DFT results

Compound, System, Functional, Remark, Result
α-cristobalite SiO2(101) with 4.9 single silanols per nm², "reaction O-GaEt2* + NH2 → O-GaEt(CH2CH2)* + NH3 (hydrogen abstraction by a radical; following O-H* + GaEt3 → O-GaEt2* + C2H6; the grafted Ga is bonded to one O and one OH of the surface), 1.63 nm² cell", r²SCAN+rVV10, charges from the smooth valence density, Bader partial charge q of the C reaction center in the transition state -0.10 e; Bader partial charge q of the H reaction center in the transition state 0.17 e; Bader partial charge q of the N reaction center in the transition state -1.02 e
(110)-oriented NiAl with a clean surface, "etch step CH3Cl(g) → CH3 (on 1 Al) + Cl (on 1 Al and 2 Ni) (CH3Cl breaking its C-Cl bond), A = 0.92 nm² per surface cell", r²SCAN+rVV10, -, "q_Bader(C, reacting atom) at the TS -0.04 e; q_Bader(Cl, reacting atom) at the TS -0.62 e"